Crystal & Space group & Case & Theory & Remark & ¹³C Fermi contact term a [MHz] & Axial component b of the carbon-13 hyperfine tensor (A∥ = a + 2b) [MHz] & Atomic spin population (Voronoi partitioning) [electrons] \\
\hline
4H-SiC & P63mc & interstitial F next to interstitial F, 4H polytype, charge -1, spin 1/2, about Cs symmetry, nucleus: C with 4 Si at 1.85 to 1.89 Å, 2.65 Å from the atom with the most spin, mean of 2 alike & DD-PBE0 on HSE06 geometries & this charge is never the stable one & 27.0 & 3.72 & 0.037 \\